Computed values

clean (110) surface of tungsten, reacted PCl3 (split into P (on W) and 3 × Cl (on W)), coverage 0.88 per nm²
functional: r2SCAN on r2SCAN+rVV10 geometries
remark: other products may be lower
work function with the adsorbate: 4.67 eV